{"formula": "CeF6Pb", "sg": "P2/c, no. 13", "xc": "r²SCAN shifted to the HSE06 gap", "refractive index (589 nm, 15° from c)": 1.82, "refractive index along the b axis at 589 nm": 1.85, "index of refraction at 16° to the a-axis for a wavelength of 589 nm": 1.91}
{"formula": "NiO12Pu3Rb2", "sg": "R-3m, no. 166", "xc": "r²SCAN shifted to the HSE06 gap", "refractive index for 589 nm light polarised normal to the c axis": 2.63, "n (E ∥ c, λ = 589 nm)": 2.43}